Calculated properties

r2SCAN meta-GGA predicts that La8Co3Ni2 (C2/m) has a number of 3d electrons per nickel atom in filled states of 8.9 and a band center ε_3d − EF of occupied Ni states of -2.19 eV.